| compound | functional | remark | minimum energy thermochemically required for the reaction at 0 K [eV] |
|---|---|---|---|
| gas-phase dissociative electron attachment e⁻ + AsEt3 → AsEt2 + C2H5⁻ | PBE0-D3(BJ)//ωB97X-D3(BJ) | not checked against measurements | 2.94 |
| gas-phase ion-pair formation e⁻ + Si(CH2Ph)F3 → Si(CH2Ph)F2⁺ (rearranged) + F⁻ + e⁻ | PBE0-D3(BJ)//ωB97X-D3(BJ) | not checked against measurements | 10.29 |
| reaction BCl2(NH2)(g) + e⁻ → BCl(NH2)⁺(g) + Cl(g) + 2e⁻ | r2SCAN-D4//ωB97X-D3(BJ) | not checked against measurements | 12.01 |
| the gas-phase dissociative electron attachment e⁻ + CMe → C⁻ + CH3 | PBE0-D3(BJ)//ωB97X-D3(BJ) | not checked against measurements | 2.43 |